Computed values

HSE gives rhombohedral Sc<sub>2</sub>SiS (R-3m) (remark: doubtful: it includes the strain energy of another functional's geometry) a formation energy of -1.4 eV per atom.

r²SCAN gives trigonal HgMg<sub>3</sub>SeTe<sub>3</sub> (P3m1) a lowest optical phonon frequency at Γ (imaginary shown as negative) of 22.29 cm⁻¹.

LDA predicts that tetragonal CaRhN (P4<sub>2</sub>/mmc) has a V/N of 15 Å³ per atom.

LDA gives tetragonal AgHg<sub>2</sub>InSe<sub>4</sub> (I-42m) (-3% biaxial strain in the (001) plane, other dimensions held) a theoretical energy band gap of 0.0 eV.

GGA-PBEsol predicts that rhombohedral ZnInF<sub>6</sub> (R-3) (+3.6% shear strain between [0001] and [1-100]) (remark: without LO-TO splitting) has a highest Γ-point phonon frequency of 537 cm⁻¹.

r2SCAN+rVV10 predicts that orthorhombic La<sub>2</sub>CdSi<sub>2</sub> (Immm) has a V/N of 25 Å³ per atom.

MACE-MPA-0 (machine-learned potential) gives RuZn2 (P4/mmm) a V/N of 17 Å³ per atom.

AM05 predicts that tetragonal Mg<sub>3</sub>BN<sub>3</sub> (P4/mmm) (+0.8% biaxial strain in the (001) plane) has a theoretical energy band gap of 0.3 eV.

AM05 gives triclinic SnPbGe<sub>2</sub>Si<sub>8</sub> (P1) (remark: doubtful: it includes the strain energy of another functional's geometry) a formation energy of 0.1 eV per atom.

r²SCAN predicts that monoclinic HgZn<sub>3</sub>Se<sub>2</sub>Te<sub>2</sub> (Cm) has a conduction-band effective mass of 0.08 m_e.

GGA-PBEsol gives monoclinic LiNbF<sub>6</sub> (C2/m) a Debye temperature from elastic constants of 269.5 K.

r2SCAN+SOC gives orthorhombic Sc<sub>2</sub>Al<sub>3</sub>N<sub>5</sub> (Imm2) (remark: doubtful) a conduction-band effective mass of 0.84 m_e.

HISS predicts that tetragonal Hf<sub>4</sub>Ni<sub>4</sub>AlGaSb<sub>2</sub> (I-4) has a K<sub>0</sub> of 148 GPa.

r²SCAN gives tetragonal Sr<sub>2</sub>H<sub>2</sub>BrI (P4mm) a lattice parameter along the a axis of 4.257 Å, a cell length c of 8.054 Å, a calculated density of 4.369 g/cm^3 and a nearest-neighbor distance averaged over all atoms of 2.767 Å.

MACE-MPA-0 (machine-learned potential) gives delta-YH<sub>2</sub> a formation energy of -0.8 eV per atom. Measurements on YH2 (Fm-3m) find a formation enthalpy of -226 kJ/mol.

LAK gives hexagonal Ti<sub>4</sub>InAl (P-6m2) an electronic density of states near the Fermi level (within about 0.2 eV) of 1.039 states/eV per atom.